First-principles data

With hybrid DFT (HSE06), we obtain for IrRhP$_{4}$ [Pc] a ρ of 7.790 g/cm3, a mean nearest-neighbour (NN) spacing of 2.240 Å, a lattice constant a of 5.723 Å, a b-axis length of 5.779 Å, a unit-cell parameter c of 5.826 Å and a β (conventional cell) of 112.0 degrees.
Calculations on TaMoW$_{2}$B$_{2}$ [Cmmm] with DFT (r2SCAN) yield a ρ of 14.66 g/cm3, a mean nearest-neighbour (NN) spacing of 2.310 Å, a lattice constant a of 7.909 Å, a b-axis length of 7.932 Å, a unit-cell parameter c of 4.809 Å and a mean bond length at the Ta site for 15-fold coordination of 2.806 Å.
With r2SCAN+rVV10, we obtain for PdNb2Te4Se2 [Cm] a ρ of 6.931 g/cm3, a mean nearest-neighbour (NN) spacing of 2.618 Å, a lattice constant a of 13.55 Å, a b-axis length of 3.493 Å, a unit-cell parameter c of 10.88 Å and a β (conventional cell) of 116.6 degrees.
Calculations on AlGaS$_{2}$Se [Cc] with DFT (r2SCAN) yield a ρ of 3.227 g/cm3, a mean nearest-neighbour (NN) spacing of 2.293 Å, a lattice constant a of 9.724 Å, a b-axis length of 9.718 Å, a unit-cell parameter c of 7.122 Å and a β (conventional cell) of 132.8 degrees.
With DFT-PBEsol, we obtain for Ba$_{2}$Ag$_{3}$HgGa$_{6}$ [P$\bar{6}$m2] a ρ of 7.901 g/cm3, a mean nearest-neighbour (NN) spacing of 2.845 Å, a lattice constant a of 5.755 Å, a unit-cell parameter c of 8.917 Å, a mean bond length at the Ag site for 6-fold coordination of 2.763 Å and a mean bond length at the Hg site for 6-fold coordination of 2.833 Å.
With DFT-PBEsol, we obtain for Zn$_{3}$Al$_{3}$As$_{2}$PS$_{3}$ [Cm] a ρ of 3.710 g/cm3, a mean nearest-neighbour (NN) spacing of 2.341 Å, a lattice constant a of 6.742 Å, a b-axis length of 11.68 Å, a unit-cell parameter c of 6.689 Å and a β (conventional cell) of 109.6 degrees.
Calculations on BaSr$_{5}$S$_{2}$Te$_{2}$Se$_{2}$ [Pm] with DFT (r2SCAN) yield a ρ of 4.407 g/cm3, a mean nearest-neighbour (NN) spacing of 3.152 Å, a lattice constant a of 7.849 Å, a b-axis length of 4.539 Å, a unit-cell parameter c of 11.13 Å and a β (conventional cell) of 90.23 degrees.
Calculations on Si$_{2}$SO$_{3}$ [C2] with hybrid DFT (HSE06) yield a ρ of 2.223 g/cm3, a mean nearest-neighbour (NN) spacing of 1.696 Å, a lattice constant a of 8.904 Å, a b-axis length of 4.898 Å, a unit-cell parameter c of 5.419 Å and a β (conventional cell) of 120.5 degrees.
With r2SCAN+D3(BJ), we obtain for Bi$_{3}$SbS$_{2}$Se$_{2}$Te$_{2}$ [Cm] a ρ of 6.868 g/cm3, a mean nearest-neighbour (NN) spacing of 2.862 Å, a lattice constant a of 19.98 Å, a b-axis length of 4.148 Å, a unit-cell parameter c of 7.193 Å and a β (conventional cell) of 96.13 degrees.
Calculations on CaPb$_{2}$SnTe$_{2}$S$_{2}$ [P2/m] with DFT (r2SCAN) yield a ρ of 6.190 g/cm3, a mean nearest-neighbour (NN) spacing of 3.076 Å, a lattice constant a of 7.616 Å, a b-axis length of 4.379 Å, a unit-cell parameter c of 7.619 Å and a β (conventional cell) of 109.6 degrees.
With DFT (r2SCAN), we obtain for ScGaAlInN$_{4}$ [Pm] a ρ of 5.031 g/cm3, a mean nearest-neighbour (NN) spacing of 1.958 Å, a lattice constant a of 5.422 Å, a b-axis length of 3.325 Å, a unit-cell parameter c of 5.722 Å and a β (conventional cell) of 90.18 degrees.
Calculations on NdSc$_{3}$O$_{8}$ [Cm] with DFT-PBEsol yield a ρ of 4.966 g/cm3, a mean nearest-neighbour (NN) spacing of 1.899 Å, a lattice constant a of 12.85 Å, a b-axis length of 3.535 Å, a unit-cell parameter c of 6.544 Å and a β (conventional cell) of 113.7 degrees.
Calculations on Na3Sr3As2Sb [P-62m] with hybrid DFT (HSE06) yield a ρ of 3.901 g/cm3, a mean nearest-neighbour (NN) spacing of 3.140 Å, a lattice constant a of 7.958 Å, a unit-cell parameter c of 4.684 Å and a mean bond length at the As site for 9-fold coordination of 3.233 Å.
Calculations on Pd7PtSn [Fmm2] with DFT (r2SCAN) yield a ρ of 12.63 g/cm3, a mean nearest-neighbour (NN) spacing of 2.778 Å, a lattice constant a of 3.987 Å, a b-axis length of 11.71 Å, a unit-cell parameter c of 11.93 Å and a mean bond length at the Pd site for 12-fold coordination of 2.796 Å.
Calculations on Zn$_{2}$CuAl$_{2}$Te$_{6}$ [P1] with DFT (r2SCAN) yield a ρ of 5.166 g/cm3, a mean nearest-neighbour (NN) spacing of 2.591 Å, a lattice constant a of 7.353 Å, a b-axis length of 7.371 Å, a unit-cell parameter c of 8.038 Å and a mean bond length at the Zn site for 4-fold coordination of 2.645 Å.
With DFT (r2SCAN), we obtain for Sc$_{6}$Cd$_{5}$Si [Cmmm] a ρ of 5.653 g/cm3, a mean nearest-neighbour (NN) spacing of 2.937 Å, a lattice constant a of 4.918 Å, a b-axis length of 14.86 Å, a unit-cell parameter c of 6.913 Å and a mean bond length at the Cd site for 8-fold coordination of 3.037 Å.
Calculations on ScAg$_{3}$P$_{2}$O$_{8}$ [C2/m] with hybrid DFT (HSE06) yield a ρ of 5.196 g/cm3, a mean nearest-neighbour (NN) spacing of 1.724 Å, a lattice constant a of 8.791 Å, a b-axis length of 5.526 Å, a unit-cell parameter c of 7.387 Å and a β (conventional cell) of 95.83 degrees.
Calculations on Hf3SiO8 [Immm] with DFT (r2SCAN) yield a ρ of 8.551 g/cm3, a mean nearest-neighbour (NN) spacing of 1.908 Å and a mean bond length at the Hf site for 6-fold coordination of 2.070 Å.
With DFT (r2SCAN), we obtain for NbWTi4Si2C8 [Pm, monoclinic] a ρ of 5.162 g/cm3, a mean nearest-neighbour (NN) spacing of 1.961 Å, a lattice constant a of 5.790 Å, a b-axis length of 3.256 Å, a unit-cell parameter c of 10.59 Å and a β (conventional cell) of 91.31 degrees.
Calculations on Mo$_{8}$Co$_{3}$Ir$_{5}$ [Fmm2] with DFT (r2SCAN) yield a ρ of 14.05 g/cm3, a mean nearest-neighbour (NN) spacing of 2.657 Å, a lattice constant a of 8.759 Å, a b-axis length of 10.82 Å, a unit-cell parameter c of 9.501 Å and a mean bond length at the Ir site for 12-fold coordination of 2.715 Å.
With DFT (r2SCAN), we obtain for IrRh$_{2}$Pt$_{12}$ [I4/m] a ρ of 20.14 g/cm3, a mean nearest-neighbour (NN) spacing of 2.757 Å, a lattice constant a of 6.204 Å, a unit-cell parameter c of 11.73 Å, a mean bond length at the Rh site for 12-fold coordination of 2.769 Å and a mean bond length at the Ir site for 12-fold coordination of 2.764 Å.
With DFT-PBEsol, we obtain for Sr2ScBiO6 [R-3] a ρ of 6.329 g/cm3, a mean nearest-neighbour (NN) spacing of 2.169 Å, a lattice constant a of 5.829 Å, a unit-cell parameter c of 14.05 Å and a mean bond length at the Sr site for 12-fold coordination of 2.913 Å.
Calculations on Sn$_{4}$Se$_{3}$STe$_{4}$ [Cm] with r2SCAN+rVV10 yield a ρ of 5.947 g/cm3, a mean nearest-neighbour (NN) spacing of 2.761 Å, a lattice constant a of 12.48 Å, a b-axis length of 8.159 Å, a unit-cell parameter c of 8.321 Å and a β (conventional cell) of 124.2 degrees.
With DFT (r2SCAN), we obtain for Na$_{2}$LaSbTe$_{2}$S$_{2}$ [P2/m] a ρ of 4.427 g/cm3, a mean nearest-neighbour (NN) spacing of 2.945 Å, a lattice constant a of 7.544 Å, a b-axis length of 4.310 Å, a unit-cell parameter c of 7.701 Å and a β (conventional cell) of 110.3 degrees.